Compound & Symmetry & Functional & Remark & Formation energy from the elements [eV per atom] \\
\hline
RuPtCuAl6 & P4mm & BLYP & doubtful: it includes the strain energy of another functional's geometry & -0.5 \\
AgAlS$_{2}$ (silver aluminum disulfide) & Ama2 & r²SCAN & - & -0.8 \\
Au$_{3}$Ge & Pmmn & rMS-RPBEl & - & 0.0 \\
ZrPdSb & Pnma & HSE06 & - & -1.0 \\